{"formula": "tetragonal hafnium vanadium oxide HfVO4", "sg": "I41md, no. 109", "xc": "revPBE", "density of states N(E) averaged over approximately E_F ± 0.4 eV [states/eV per atom]": 0.358, "spin polarization around the Fermi energy [%]": 97.78, "maximum atom-resolved spin moment [μ_B]": 0.810}
{"formula": "orthorhombic vanadium tantalum niobium oxide VTa2NbO8", "sg": "Cmm2, no. 35", "xc": "LAK", "density of states N(E) averaged over approximately E_F ± 0.4 eV [states/eV per atom]": 0.186, "spin polarization around the Fermi energy [%]": 48.48, "maximum atom-resolved spin moment [μ_B]": 2.277}
{"formula": "rhombohedral Zr4LiN4Cl4", "sg": "R-3m, no. 166", "case": "(0001)-plane biaxial strain: +1.5%", "xc": "PBE+D3(BJ)", "density of states N(E) averaged over approximately E_F ± 0.4 eV [states/eV per atom]": 0.148, "strain energy [meV per atom]": 5.494, "mean in-plane stress (negative in compression) [GPa]": 3.576}
{"formula": "trigonal Sn2Mo2S7Se", "sg": "P3m1, no. 156", "xc": "r2SCAN+rVV10", "density of states N(E) averaged over approximately E_F ± 0.4 eV [states/eV per atom]": 0.157}
{"formula": "orthorhombic intermetallic Ta2TiAl9", "sg": "Fmmm, no. 69", "xc": "PBEsol", "density of states N(E) averaged over approximately E_F ± 0.4 eV [states/eV per atom]": 0.272}
{"formula": "trigonal Re2W2S7Se", "sg": "P3m1, no. 156", "xc": "PBE", "density of states N(E) averaged over approximately E_F ± 0.4 eV [states/eV per atom]": 0.388}
{"formula": "orthorhombic intermetallic RuCu4Al7", "sg": "Pmmm, no. 47", "xc": "LDA", "density of states N(E) averaged over approximately E_F ± 0.4 eV [states/eV per atom]": 0.376}
{"formula": "hexagonal ordered Ta0.5Nb0.5N", "sg": "P-6, no. 174", "case": "+1% uniaxial strain parallel to [0001]", "xc": "PBE", "density of states N(E) averaged over approximately E_F ± 0.4 eV [states/eV per atom]": 0.139, "strain energy [meV per atom]": 2.068, "uniaxial stress σ (positive in tension) [GPa]": 5.408}
{"formula": "orthorhombic SiC", "sg": "Pmm2, no. 25", "case": "(100)-plane biaxial strain: +3%", "xc": "GFN1-xTB (tight binding)", "remark": "doubtful: it relaxed to a cell whose proportions differ from the given one's by over 8%", "density of states N(E) averaged over approximately E_F ± 0.4 eV [states/eV per atom]": 0.292, "strain energy [meV per atom]": 19.26, "mean in-plane stress (negative in compression) [GPa]": 7.760}
{"formula": "orthorhombic hafnium niobium titanium oxide Hf2NbTiO8", "sg": "Pmm2, no. 25", "xc": "WC", "remark": "doubtful", "density of states N(E) averaged over approximately E_F ± 0.4 eV [states/eV per atom]": 0.292, "spin polarization around the Fermi energy [%]": 65.81}
{"formula": "FePO4", "sg": "Cmcm", "case": "+1% biaxial strain in the (001) plane", "xc": "PBE", "remark": "doubtful: the average over energy may be far from the value at the Fermi level itself, and can even change the other way", "density of states N(E) averaged over approximately E_F ± 0.4 eV [states/eV per atom]": 0.220, "spin polarization around the Fermi energy [%]": -13.92}
{"formula": "monoclinic titanium iridium oxide TiIrO4", "sg": "P21/c, no. 14", "xc": "LDA", "density of states N(E) averaged over approximately E_F ± 0.4 eV [states/eV per atom]": 0.380}